## Al4P3Sb in Cm, +3.6% shear strain between [010] and [001]
GFN1-xTB (tight binding) results
total energy per atom referenced to zero strain: 3.110 meV/atom
shear stress: 1.265 GPa

## CuAu-ordered GaAlN2 in P-4m2, No. 115, +3% (110) biaxial strain, out-of-plane dimension fixed
PET-OMat-S (machine-learned potential) results
total energy per atom referenced to zero strain: 24.04 meV/atom
avg. in-plane stress (+ = tension): 10.74 GPa

## SnSiO4 in C222_1, No. 20, +0.8% uniaxial deformation along [100]
DFT-PBE results
total energy per atom referenced to zero strain: 0.007 meV/atom
uniaxial stress (tension positive): 0.179 GPa

## Sn2Ge5Si5 in P1, No. 1, +1.5% shear, axes [010] and [001]
DFT-PBEsol results
remark: doubtful: it relaxed to a cell whose proportions differ from the given one's by over 8%
total energy per atom referenced to zero strain: 0.564 meV/atom
shear stress: 0.509 GPa

## CoPdTe4 in P2/m, No. 10, -2.4% (001) biaxial strain, out-of-plane dimension fixed
DFT (LDA) results
remark: doubtful
total energy per atom referenced to zero strain: 13.37 meV/atom

## MgZnW2O8 in P2, No. 3, uniaxial strain ∥ [001]: +2.4%, transverse dimensions constant
DFT-PBEsol results
total energy per atom referenced to zero strain: 4.952 meV/atom
uniaxial stress (tension positive): 6.402 GPa

## TaWN2 in Pmm2, No. 25, biaxially strained by +1% in the (010) plane
MACE-MPA-0 (machine-learned potential) results
total energy per atom referenced to zero strain: 4.449 meV/atom
avg. in-plane stress (+ = tension): 6.813 GPa

## 4H-SiC, uniaxial strain ∥ [0001]: -2.4%, transverse dimensions constant
Tersoff (force field) results
total energy per atom referenced to zero strain: 10.45 meV/atom
uniaxial stress (tension positive): -13.68 GPa

## KCdSb in P4/nmm, No. 129, uniaxial strain ∥ [110]: +1.5%, transverse dimensions constant
DFT-PBEsol results
total energy per atom referenced to zero strain: 0.935 meV/atom
uniaxial stress (tension positive): 0.637 GPa

## GaAl2P3 in C222, No. 21, biaxially strained by -1% in the (010) plane
PET-MAD-S 1.6+D3(BJ) (machine-learned potential) results
total energy per atom referenced to zero strain: 1.608 meV/atom
avg. in-plane stress (+ = tension): -1.308 GPa

## SiGe5N8 in Pm, No. 6, uniaxial strain ∥ [001]: +1.5%, transverse dimensions constant
DFT (r2SCAN) results
total energy per atom referenced to zero strain: 2.576 meV/atom
uniaxial stress (tension positive): 4.984 GPa

## WMoGe2Si2 in Cmmm, No. 65, +2.25% shear, axes [100] and [010]
PET-OMAD-S (machine-learned potential) results
total energy per atom referenced to zero strain: 3.229 meV/atom
shear stress: 3.304 GPa

## ScAlO3 in C2/m, No. 12, biaxially strained by -0.8% in the (001) plane
MACE-MPA-0 (machine-learned potential) results
total energy per atom referenced to zero strain: 1.581 meV/atom
avg. in-plane stress (+ = tension): -2.760 GPa

## RuRh in R-3m, No. 166, biaxially strained by -1.5% in the (11-20) plane
PET-OMat-S (machine-learned potential) results
total energy per atom referenced to zero strain: 11.78 meV/atom
avg. in-plane stress (+ = tension): -9.294 GPa

## AuAgHg2 in Pmm2, No. 25, biaxially strained by -0.75% in the (001) plane
DFT-PBEsol results
remark: doubtful
total energy per atom referenced to zero strain: 0.686 meV/atom

## wurtzite CdSe in P6_3mc, No. 186, +1.5% uniaxial deformation along [0001]
bond-order (force field) results
total energy per atom referenced to zero strain: 1.313 meV/atom
uniaxial stress (tension positive): 1.047 GPa

## TlBiS2 in R-3m, No. 166, biaxially strained by +0.75% in the (0001) plane
WC results
total energy per atom referenced to zero strain: 0.631 meV/atom
avg. in-plane stress (+ = tension): 0.550 GPa

## Al2AsP in P-4m2, No. 115, -1.5% uniaxial deformation along [001]
DFT-PBE results
total energy per atom referenced to zero strain: 1.293 meV/atom
uniaxial stress (tension positive): -1.185 GPa

## hexagonal H2CdO2, -0.5% uniaxial deformation along [0001]
r2SCAN+D3(BJ)-ATM results
total energy per atom referenced to zero strain: 0.037 meV/atom
uniaxial stress (tension positive): -0.258 GPa

## NaSrIn3P4 in P-43m, No. 215, biaxially strained by +2% in the (001) plane
DFT-PBE results
total energy per atom referenced to zero strain: 4.517 meV/atom
avg. in-plane stress (+ = tension): 1.276 GPa

## Bi4O4SeTe in C2/m, -1.5% uniaxial strain along [001]
DFT-PBE results
total energy per atom referenced to zero strain: 1.541 meV/atom
uniaxial stress (tension positive): -1.586 GPa

## NaCuSe in P4/nmm, -2.4% uniaxial strain along [110]
PET-MAD-S 1.6 (machine-learned potential) results
total energy per atom referenced to zero strain: 1.645 meV/atom
uniaxial stress (tension positive): -1.220 GPa

## FePtPdNi in Pmmm, No. 47, biaxially strained by -2.4% in the (100) plane
EAM (force field) results
total energy per atom referenced to zero strain: 5.723 meV/atom
avg. in-plane stress (+ = tension): -3.248 GPa

## AlN in Fm-3m, No. 225, uniaxial strain ∥ [111]: +2%, transverse dimensions constant
DFT-PBEsol results
total energy per atom referenced to zero strain: 6.417 meV/atom
uniaxial stress (tension positive): 13.06 GPa

## Ge6TeSe5 in Cm, No. 8, -1.2% uniaxial deformation along [001]
DFT-PBEsol results
total energy per atom referenced to zero strain: 0.902 meV/atom
uniaxial stress (tension positive): -0.993 GPa

## Fe2Ni in P-3m1, No. 164, biaxially strained by +2% in the (0001) plane
DFT-PBE results
remark: doubtful
total energy per atom referenced to zero strain: 8.298 meV/atom

## Cu2WS2Se2 in Fmm2, No. 42, -0.8% uniaxial deformation along [010]
PBE+D3(BJ) results
total energy per atom referenced to zero strain: 0.304 meV/atom
uniaxial stress (tension positive): -0.510 GPa

## Sc5AlN6 in C2/m, No. 12, biaxially strained by +3% in the (001) plane
PET-OMat-S (machine-learned potential) results
total energy per atom referenced to zero strain: 27.20 meV/atom
avg. in-plane stress (+ = tension): 12.56 GPa

## Ga3AlO6 in Cm, -2.25% biaxial strain in the (010) plane, other dimensions held
GFN1-xTB (tight binding) results
total energy per atom referenced to zero strain: 10.58 meV/atom
avg. in-plane stress (+ = tension): -7.139 GPa

## orthorhombic SnSe in Pnma, No. 62, +3.6% shear, axes [001] and [100]
DFT (LDA) results
total energy per atom referenced to zero strain: 1.911 meV/atom
shear stress: 0.659 GPa

## K2NiF4-type Ba2ZrS4, biaxially strained by -1% in the (001) plane
DFT (LDA) results
total energy per atom referenced to zero strain: 2.662 meV/atom
avg. in-plane stress (+ = tension): -1.657 GPa

## MgGeO3 in C2/m, No. 12, +2% (001) biaxial strain, out-of-plane dimension fixed
MACE-MPA-0 (machine-learned potential) results
total energy per atom referenced to zero strain: 7.721 meV/atom
avg. in-plane stress (+ = tension): 5.206 GPa